crystal; symmetry; case; theory; remark; result
C solute occupying an interstice in the Σ3 (111)/[1-10] symmetric tilt GB of bcc Mo; -; one C atom per 0.17 nm² of boundary, pulled along its normal at 0 K with the lateral lattice held, 30-site bicrystal 4.5 Å across at its narrowest with boundaries 14 Å apart, strain counted from the clean bicrystal's length, tension positive; r2SCAN meta-GGA; "not fully relaxed; a rearranged structure's, as it has already given way in part"; "normal stress (at 26.25% strain) 26.5 GPa; normal stress (at 27% strain) 25.2 GPa"
hydrogenated amorphous silicon nitride (SiN:H) with 20% H (modelled as Si44N62H26); -; one H2O molecule, at one cell's bottleneck, in a ring of 9 Si and 9 N atoms, centred 1.4 Å from the nearest atom of the undisturbed glass, closest contact H to N 1.49 Å, at the transition state; r²SCAN+rVV10; "the glass is a bond-switching model; for the intact gas, which may also react with the glass"; "harmonic wavenumber of the guest with the glass held still (7th highest mode) 430 cm-1; harmonic wavenumber of the guest with the glass held still (8th highest mode) 280 cm-1"
cuprite (Cu₂O); -; nitrogen substituting for oxygen (N_O); HSE06 hybrid DFT; "spin-orbit coupling matters here, and is left out; not checked against measurements"; "transition level above valence band (+1/0) 0.18 eV; transition level below conduction band (+1/0) 1.86 eV; transition level above valence band (0/-1) 0.60 eV; transition level below conduction band (0/-1) 1.43 eV"
interstitial H in a-InGaZnO₄ cooled at a rate of 3 K ps⁻¹; -; 168-atom sample no. 3; HSE06 (relaxed in HSE06); "a learned potential made the glass; not checked against measurements; the RPA puts such levels lower in energy"; "transition level below conduction band (+1/-1, between each charge's most stable site, counting only the hydride at -1) -0.88 eV; transition level below conduction band (+1/-1, between each charge's most stable site) -0.54 eV"
one Sn atom on free-standing monolayer 1H-MoTe2 with O in place of one Te of the upper face; -; -; HSE06+rVV10 on r²SCAN+rVV10 geometries; the same calculation in r2SCAN+rVV10 missed its lab check; "binding energy (at its deepest site, against the free atom, positive if bound) 1.96 eV; energy relative to the free atom (at the transition state for passing through) 0.77 eV; energy relative to an adatom on the pristine sheet (at its deepest site) -0.73 eV; energy relative to an adatom on the pristine sheet (at the transition state for passing through) 2.00 eV"
amorphous Al₂O₃ surface at a coverage of 7.2 F atoms per nm²; -; "surface Al atom (bonded to F and 3 O; 1.6 Å below the adsorbate-free surface's top heavy atom) beside intact adsorbed HF, coverage 0.90 per nm²"; r²SCAN ΔSCF on r²SCAN+rVV10 geometries; "its lab check passed, but had no case like this; one small patch, and a learned potential made the glass; the surface is metastable, as it has a lower form; its calibration, in a metal, may not carry over; at best metastable, as a reacted form is lower; a bond of the surface opens"; core-level Al 2p3/2 binding energy (from the vacuum level of the adsorbate-free surface, calibrated to one measured line) 81.05 eV
monolayer MoS2, with one top S in 16 missing; -; etch step SF6(g) → F (on 3 Mo) + SF5 (near the surface, with no covalent bond to it), where the SF5 is held as an anion (SF6 breaking its S-F bond), 1.40 nm² cell; r²SCAN+rVV10; -; "change in the cell's outward dipole (at the transition state, from the surface before the step) -0.15 e Å; change in the cell's outward dipole (with the products adsorbed, from the surface before the step) -1.25 e Å"
sinoite (Si₂N₂O); -; oxygen-vacancy pair (O_N–V_N), charge -1, spin 1/2, about C1 symmetry, nucleus: Si with 1 O at 1.68 Å, 2 N at 1.76 to 1.80 Å and 1 Si at 2.36 Å, 2.36 Å from the atom with the most spin; PBEsol on HSE06 geometries; -; net spin on the atom (in its Voronoi cell) 0.201 electrons
gas-phase dissociation Si2H6⁻ → SiH3⁻ + SiH3; -; -; ωB97M-V//ωB97X-D3(BJ); "not checked against measurements; the ion is at best metastable"; dissociation energy at 0 K 1.29 eV
reactant complex of the gas-phase ligand exchange Rh(CH2CHCHCH2)Cp + Al(CH3)3 → Rh(CH2CHCHCH2)(CH3) + Al(CH3)2Cp; -; singlet; ωB97X-D3(BJ); -; "Al-C distance (bond that the reaction forms) 3.03 Å; Al-C Mayer bond order (bond that the reaction forms) 0.02"
gaseous LaCl⁺; -; doublet, cation of: lanthanum monochloride; ωB97X-D3(BJ); -; "zero-point energy 0.024 eV; harmonic wavenumber 392 cm-1"
polar orthorhombic (Pca21) HfO2 with Pr on 12.5% of the cation sites and compensating vacancies on 3.12% of the O sites; -; stress-free, one quasi-random Hf28Pr4O62 cell, single domain, axis 1 the long one and 3 along the polarization as counted from fluorite; DFT (PBEsol); "not checked against measurements; the polar phase is strongly distorted"; "piezoelectric constant e33 -0.36 C/m²; piezoelectric constant e31 -0.17 C/m²; piezoelectric constant e32 -0.52 C/m²; piezoelectric constant e15 0.22 C/m²; piezoelectric constant e24 0.69 C/m²"
pseudomorphic Rh on Pd(100); -; -; RPBE; "the same calculation in r2SCAN+rVV10 missed its lab check on wetting; the program warned about an electronic state; the slab's magnetism may be an artefact"; "energy per atom to add monolayer 1 from the unstrained bulk metal (negative if it wets) 0.59 eV; change in surface energy from the first monolayer, against the bulk metal 1.19 J/m²; binding energy per atom of the first monolayer against free atoms (positive if bound) 4.40 eV"
the gas-phase dissociative ionization e⁻ + GeHMeCl2 → GeHCl2 + CH3⁺ + 2 e⁻; -; -; CCSD(T)//ωB97X-D3(BJ); not checked against measurements; thermochemical threshold energy at 0 K 13.25 eV
θ-CuAl₂; -; nickel substituting for aluminum (Ni_Al); RPBE; not checked against measurements; "relaxation volume -6.8 Å³; slope of the formation energy with tensile biaxial strain in the (001) plane 12 meV/%; slope of the formation energy with tensile strain under uniaxial stress along [100] 4 meV/%"
cubic AlSb; -; interstitial zinc atom (Znᵢ); G₀W₀@r²SCAN + r²SCAN+rVV10 relaxation energies; "a lower state may be missing; spin-orbit coupling matters here, and is left out; not converged with the cell's size; not checked against measurements"; transition level above valence band (+1/0) 0.70 eV
Si₃N₄; P6₃/m; β-Si3N4-type structure, in tension along [10-10], other stresses relaxed; r2SCAN meta-GGA; -; "distance between the Si-N neighbours that the load stretches most (at 12.5% tensile strain) 1.864 Å; distance between the Si-N neighbours that the load stretches most (at 15% tensile strain) 1.904 Å; distance between the Si-N neighbours that the load stretches most (at 17.5% tensile strain) 1.952 Å; distance between the Si-N neighbours that the load stretches most (at 20% tensile strain) 2.018 Å; distance between the Si-N neighbours that the load stretches most (at 21.2% tensile strain) 2.086 Å; distance between the Si-N neighbours that the load stretches most (at 21.6% tensile strain) 2.104 Å"
a (001) superlattice of rutile TiO2 and SnO2; -; 7 and 1 cation planes in turn, stress-free, space group Pmna, the ideal rutile cell's axes a ≤ b; PBEsol on r²SCAN+rVV10 geometries; this method missed its lab check; "optical permittivity along a 6.80; optical permittivity along b 6.80; optical permittivity along c 8.00"
zinc-blende SiC (3C, F-43m) with 6.25% P substitution on the C sublattice (3.0×10²¹ dopants/cm³); -; periodic array of neutral dopants, at the undoped r2SCAN lattice, no spin-orbit coupling; HSE06 on r²SCAN geometries; not checked against measurements; "Fermi level above the conduction band edge (undoped host with as many electrons in rigid bands) 0.983 eV; density of states at the Fermi level (undoped host with as many electrons in rigid bands) 5.4e+21 per eV per cm³"
am-Ga₂O₃; -; "Ga atom (with a share of the trapped electrons; neighbours O at 1.90, 1.94, 2.07 and 2.34 Å; nearest metal Ga at 2.46 Å; 1.66 Å from the defect) at an O vacancy (charge 0; the missing O was bonded to 3 Ga; nearest metals Ga at 1.1 Å, Ga at 1.7 Å, Ga at 2.6 Å, Ga at 3.1 Å and Ga at 3.5 Å)"; LAK ΔSCF on r²SCAN geometries; "not checked against measurements; a learned potential made the glass"; core-level Ga 2p binding-energy shift (relative to its element's mean in the defect-free film) 0.04 eV
bare monoclinic HfO2(-111); -; Hf atom (bonded to 4 N, and to 2 O of the surface) of intact adsorbed Hf(NMe2)4, coverage 0.76 per nm²; PBEsol ΔSCF on r²SCAN+rVV10 geometries; "its lab check passed, but had no case like this; less sure for a transition metal in a compound"; core-level Hf 4f7/2 binding-energy shift (relative to the substrate's own line) -0.95 eV
monoclinic ZrO2; P21/c; interstitial Mo, with the pure elements as reservoirs; HSE06 hybrid DFT; "a lower state may be missing; a hybrid suits this metal reservoir poorly; not checked against measurements"; "formation energy with Fermi level at valence band top (charge +1) 1.00 eV; formation energy with Fermi level at valence band top (charge 0) 5.25 eV"
dissociative electron capture by gaseous GeOBr₂ to give GeBr₂⁻ and atomic oxygen; -; -; CCSD(T)//ωB97X-D3(BJ); not checked against measurements; thermochemical threshold energy at 0 K 1.87 eV
diamond cubic Si; Fd-3m; Gaᵢ diffusion, path: the lowest for long-range travel, charge +1; r2SCAN meta-GGA; this method missed its lab check; "lowest principal value of the saddle's elastic dipole less the ground state's orientation average (positive if it expands the crystal) -8.5 eV; middle principal value of the saddle's elastic dipole less the ground state's orientation average (positive if it expands the crystal) 6.8 eV; highest principal value of the saddle's elastic dipole less the ground state's orientation average (positive if it expands the crystal) 6.8 eV"